Computed values

Formula  Space group  System  Functional  Workfunction [eV]
SrZn2  Imma  (121) surface  r²SCAN  2.9